| Crystal | Symmetry | Case | Functional | Surface energy γ [J m-2] |
|---|---|---|---|---|
| KBH4 | P42/nmc | (100) surface, 9.3 Å film | MACE-MPA-0 (machine-learned potential) | 0.32 |